Computed values

* bare W(110), reaction Zr(NMe2)4 → C8H23N4Zr* + H* (by C-H scission; Zr(NMe2)4 = tetrakis(dimethylamido)zirconium) at a full inhibitor layer of butanethiol (bound by BuSH → C4H9* + S* + ½ H2; 2.7 per nm²), less one molecule per cell,, 1.48 nm² cell: r2SCAN+rVV10 (remark: other bonds change too) Bader charge of the reacting W atom at the transition state 0.21 e, Bader charge of the reacting C atom at the transition state 0.14 e, Bader charge of the reacting H atom at the transition state -0.19 e